First-principles data

monoclinic ZrO2 (P21/c), Hg on Zr's site, charge -1, spin 1/2, about C1 symmetry, nucleus: Zr with 7 O at 2.06 to 2.29 Å, 2.11 Å from the atom with the most spin / r²SCAN on HSE06 geometries (remark: this charge is never the stable one; the isotropic part is numerically unsure by about 3 MHz; the isotropic part lacks core polarization; in a test radical the isotropic part was over 25% off the all-electron value) / isotropic ⁹¹Zr hyperfine coupling a: 7.55 MHz
ordered Hf0.5Zr0.5O2 (Pc), Rh_Hf center, polar orthorhombic phase, Hf and Zr in alternate (001) planes, charge -2, spin 1/2, about C1 symmetry, nucleus: Zr with 7 O at 1.96 to 2.29 Å, 3.49 Å from the atom with the most spin / HSE06 (remark: hardly checked against measurements for such a metal; the isotropic part is numerically unsure by about 3 MHz; the isotropic part lacks core polarization) / isotropic ⁹¹Zr hyperfine coupling a: 1.29 MHz